DFT results

crystal & space group & case & functional & remark & top optical phonon [cm⁻¹] \\
\hline
Fe2Co4Pd intermetallic & R3m & - & EAM (force field) & without LO-TO splitting & 294 \\
Sn3Si2GeN8 & Cm & external pressure of 10 GPa & DFT (PBEsol) & without LO-TO splitting & 914 \\
Hf3VFe4 intermetallic & P4/mmm & - & r2SCAN meta-GGA & doubtful; without LO-TO splitting & 266 \\
C10H20MgO12 & P-1 & external pressure of 1 GPa & rVV10 & without LO-TO splitting & 3439 \\
C5H8F4N2O & C2/c & at 2 GPa & rVV10 & without LO-TO splitting & 3066 \\
Pb3SSe2 & P-3m1 & +1.5% (0001) biaxial strain & DFT-LDA & without LO-TO splitting & 199 \\
magnesium copper fluoride (MgCuF6) & C2/m & - & SevenNet-0 (machine-learned potential) & doubtful: it relaxed to a cell whose proportions differ from the given one's by over 8%; without LO-TO splitting & 533 \\
Na5NpO6 & C2/m & +0.75% biaxial strain in the (100) plane & r2SCAN meta-GGA & without LO-TO splitting & 682 \\
MgZnGeO4 & Cm & - & MACE-MPA-0+D3(BJ) (machine-learned potential) & without LO-TO splitting & 701 \\
hafnium niobium antimonide (Hf2NbSb) & P4/mmm & - & PET-OMat-S (machine-learned potential) & without LO-TO splitting & 191 \\
Ga4Al3NAs6 & R3m & - & SevenNet-l3i5+D3(BJ) (machine-learned potential) & without LO-TO splitting & 497 \\
Sc2CuAgTe4 & Ima2 & - & PET-MAD-S 1.6 (machine-learned potential) & without LO-TO splitting & 225 \\
C8O4Te2 & Pca2_1 & - & rVV10 & without LO-TO splitting & 1748 \\
NbW3S7Te & P3m1 & - & GFN1-xTB (tight binding) & without LO-TO splitting & 443 \\
BiIn2FeO6 & R3 & - & MACE-MPA-0 (machine-learned potential) & not the ground state; without LO-TO splitting & 554 \\
calcium cobalt oxide (Ca3CoO) & Pm-3m & - & HSE06 hybrid DFT & doubtful; without LO-TO splitting & 283 \\
mercury zinc telluride (HgZn3Te4) & I-42m & - & DFT (PBEsol) & without LO-TO splitting & 191 \\
NbMoGa6 intermetallic & P4/mmm & - & HSE06 hybrid DFT & without LO-TO splitting & 251 \\
C4F12O5Sb2 & C2/c & at 1 GPa & r2SCAN+D3(BJ) & without LO-TO splitting & 1663 \\
UNi4Al intermetallic & F-43m & +2% (001) biaxial strain & DFT (PBEsol) & without LO-TO splitting & 371 \\
manganese iron carbide (MnFe3C4) & Pmm2 & - & r2SCAN meta-GGA & without LO-TO splitting & 768 \\
RuRhCo intermetallic & Pmm2 & - & PET-OMat-S (machine-learned potential) & without LO-TO splitting & 213 \\
Lu2Os2O7 pyrochlore & - & - & MACE-MPA-0 (machine-learned potential) & without LO-TO splitting & 666 \\
SnGe4Se3Te2 & I4mm & - & MACE-MPA-0 (machine-learned potential) & without LO-TO splitting & 195 \\